crystal	system	functional	remark	result
a-InGaZnO4	O atom (bonded to 1 In, 1 Ga and 1 Zn; 1.81 Å from the defect) at an O vacancy (charge +2; the missing O was bonded to 2 In, 1 Ga and 1 Zn; nearest metals Ga at 2.1 Å, In at 2.4 Å, Zn at 2.6 Å, In at 2.8 Å and Zn at 3.2 Å)	r2SCAN	such values missed their lab check; a learned potential made the glass; includes a lasting rearrangement of the glass	quadrupole coupling C_Q of ¹⁷O 4.23 MHz; field-gradient asymmetry η 0.79
amorphous SiO2 with 4.1 OH per nm²	etch step (*O)3SiF + CF4(g) → (*O)2SiF2 + *OCF3 (CF4 breaking the Si-O back bond), at the Si that starts bonded to F at 1.56, O at 1.61, O at 1.62 and O at 1.63 Å, whose 1.63 Å bond breaks, 1.45 nm² cell	HSE06-D3(BJ)//r2SCAN+rVV10	not checked against measurements; one patch of a glass that a learned potential made; one site of one small amorphous model; the surface is metastable, as it has a lower form	adsorption energy before reaction (negative if bound) -0.50 eV; reaction energy (from the separated reactants to the product) -1.60 eV
baddeleyite-type HfO2	H(i)-N(i) associate, in its lowest form at each charge	DD-r2SCAN	not checked against measurements	relaxation volume (charge +2, Fermi level at the valence band top) 4.1 Å³; relaxation volume (charge +2, Fermi level at the conduction band bottom) 6.6 Å³; slope of the formation energy with tensile biaxial strain in the (001) plane (charge +2, Fermi level at the valence band top) -120 meV/%; slope of the formation energy with tensile strain under uniaxial stress along [100] (charge +2, Fermi level at the valence band top) 7 meV/%
Si(111) terminated with one H per outermost Si atom	etch step (*Si)GeF3 + HF(g) + H2O(g) → *SiH + GeF4(g) + H2O(g) (HF breaking the last Ge-Si back bond, with H2O as the proton's relay), 1.15 nm² cell	RPBE//r2SCAN+rVV10	not checked against measurements	co-adsorption energy of both molecules before reaction (negative if bound) -0.35 eV; reaction energy (from the separated reactants to the separated products) 0.16 eV; reaction energy (from the separated reactants to the adsorbed products, before desorption) 0.20 eV; desorption energy of both gaseous products -0.04 eV
bare Ru(0001) slab	reaction Ru(dmbd)(CO)3 → C9H9O3Ru* + H* (by C-H scission; Ru(dmbd)(CO)3 = tricarbonyl(2,3-dimethylbutadiene)ruthenium), 1.01 nm² cell	r2SCAN+rVV10	this method missed its lab check on barriers	activation barrier (from the adsorbed state) 0.29 eV; transition-state energy (relative to the separated reactants) -3.85 eV